Simulation summary

Within r2SCAN-D4//ωB97X-D3(BJ), the gas-phase ion-pair formation e⁻ + HfMe(NMe2)2 → HfMe(NMe2)⁻ + NMe2⁺ (rearranged) + e⁻ (remark: not checked against measurements) is found to have a thermodynamic energy threshold E_thr at 0 K of 9.64 eV.
Within rev-vdW-DF2//r2SCAN+rVV10, MeOH adsorbed on hydroxylated monoclinic ZrO2(001), with 7.5 bridging OH per nm² (adsorbed without dissociation, 0.93/nm²) (remark: not checked against measurements) is found to have an adsorbate binding energy Eb (more negative = stronger binding) of -0.94 eV.
Within scalar-relativistic r2SCAN, the La + Pb system (two neutral atoms in free space) (lowest-energy state found, zero impact parameter, as a function of c.m. collision energy) (remark: not checked against measurements) is found to have a r_min(E = 300 eV) of 1.056 angstrom, a r_min(E = 1000 eV) of 0.791 angstrom and a r_min(E = 3000 eV) of 0.582 angstrom.
A gain peak (mostly the scissor of CH2 bonded to two C) in the infrared difference spectrum (after less before, reacting groups only, field normal to the surface, 20 cm-1 line width) of the step O-H* + Ir(MeCp)(chd) → O-Ir(chd)* + MeCpH (chd = 1,3-cyclohexadiene) on hydroxylated (101) face of α-cristobalite SiO2 with 4.9 OH nm⁻² present as single silanols (1.6 nm² per periodic cell) was studied in r2SCAN+rVV10 (remark: not checked against measurements; the product may have lower forms), where its height-matched single-line IR intensity gained per simulation cell equals 1.5 km/mol.
An O atom (neighbours Ga at 1.92 Å (which has 4 O), In at 2.11 Å (5 O), In at 2.17 Å (5 O), In at 2.27 Å (6 O)) in amorphous phase of In-Ga-Zn-O with 2:1:1 cation stoichiometry (melt-quench model no. 5, without defects, 1 eV smearing, energy calibration from the experimental ZnO peak position) was studied in r2SCAN with a full core hole (remark: such values missed their lab check; a learned potential made the glass), where its O K-edge absorption threshold (taken at a cross-section of 0.25 Mb) equals 532.02 eV, its O K-edge XAS centroid (528–548 eV) equals 538.46 eV, its E_peak (O K-edge XAS, peak 1 of 2) equals 533.8 eV and its O K-edge photoabsorption peak location (no. 2 of 2) equals 538.7 eV.
Within PBEsol on r2SCAN geometries, Co impurity in orthorhombic titanium disilicide (TiSi2) [Cmcm] (chemical potentials bounded by the elemental phases or spontaneous vacancy formation, competing compounds not considered) (remark: the same calculation in r2SCAN missed its lab check; this route is in doubt) is found to have an equilibrium activation energy Q for diffusion via Ti vacancies in the Ti-rich limit, measured from its lowest-energy site of 10.46 eV and an activation energy for Ti-vacancy-mediated diffusion at equilibrium under Si-rich conditions, referenced to the most stable site of 5.67 eV.
Within LAK on r2SCAN geometries, an O atom (bonded to 3 In at 2.04 to 2.23 Å) in amorphous phase of In-Ga-Zn-O with 3:1:1 cation stoichiometry (defect-free, melt-quenched sample 6) (remark: such values missed their lab check; a learned potential made the glass) is found to have an electric quadrupole coupling constant C_Q of the O-17 nucleus of 5.77 MHz.
Within PBEsol, (Sc_Mg)_1(N_O)_1 in rock-salt MgO, 16-f.u. cell (lowest-energy arrangement found, stress-free, space group I4mm, pseudocubic axes with a ≤ b ≤ c, single domain at 0 K, clamped strain) (remark: not checked against measurements; r2SCAN+rVV10 misses the rise in permittivity seen in real (Be,Mg)O films) is found to have a differential permittivity along c averaged over fields from −1 to +1 MV/cm of 11.7, an induced polarization along c at 1 MV/cm of 0.94 μC cm⁻² and an energy storage density at 1 MV/cm along c of 0.47 J/cm³.
Within r2SCAN, the phosphorus-hydrogen pair (P_Te–H_i) in zinc telluride (ZnTe) (charge 0, C3v symmetry, local vibrational mode: the 5th highest of 7 found about its light atoms, mostly of atoms other than the defect's H and P, 2-fold degenerate, in a phonon gap) (remark: the defect has a further local mode, which wasn't calculated) is found to have a kinetic energy fraction of the mode localised on the largest contributor of the 3 Zn neighbours at 2.35 Å from the defect P of 0.14, a kinetic energy fraction of the mode localized on the 2nd largest contributor of the 3 Zn neighbors at 2.35 Å from the defect P of 0.14, a 3rd highest kinetic energy distribution (KED) fraction among the 3 zinc atoms 2.35 Å from the defect's phosphorus of 0.14, a fraction of the mode's kinetic energy on a nearby Te atom (larger contribution of 2 such atoms) of 0.04 and a mode kinetic energy fraction on the smaller contributor of 2 nearby Te atoms of 0.04.
Within PW6B95-D3(BJ)//ωB97X-D3(BJ), the gas-phase ligand exchange Al(CH3CH(CH3)O)(CH3)2 + SiCl(CH3)3 → Al(CH3CH(CH3)O)(CH3)Cl + Si(CH3)4 (remark: not checked against measurements) is found to have an activation enthalpy at 298 K relative to the separated reactants on the singlet surface of 72.3 kJ/mol.
Within r2SCAN, an O atom (bonded to 1 In and 2 Ga; 2.88 Å from the defect) at an O vacancy (charge +2; the missing O was bonded to 3 Ga; nearest metals Ga at 1.9 Å, Ga at 2.1 Å, Ga at 2.4 Å, Ga at 3.3 Å and Ga at 3.3 Å) in amorphous phase of In-Ga-Zn-O with 1:3:2 cation stoichiometry (remark: such values missed their lab check; a learned potential made the glass; includes a lasting rearrangement of the glass) is found to have an electric quadrupole coupling constant C_Q of the O-17 nucleus of 4.69 MHz and a quadrupole asymmetry parameter η of 0.66.
The band of the antisymmetric Si-C stretch of CH3 bonded to Si (mixed with the rock of CH3 bonded to Si; 2 modes per cell) at the reacting site after the step SiHMe3 → SiMe3* + H* on bare Ir(111) (1.0 nm² cell) was studied in PBEsol (remark: the product may have lower forms), where its average bond length for the stretching mode equals 1.883 angstrom.